[r²SCAN+rVV10] free-standing (110) film of 5 cation layers cut from zinc blende (F-43m) GaN, indexing cell: 4.5 × 4.5 × 4.5 Å, adsorbates: none (remark: not checked against measurements): tensile surface stress along the 3.18 Å in-plane lattice vector (compression negative) = -0.95 N/m, surface stress perpendicular to the 3.18 Å cell edge (tensile positive) = 0.03 N/m, surface shear stress magnitude along the 3.18 Å cell vector = 0.01 N/m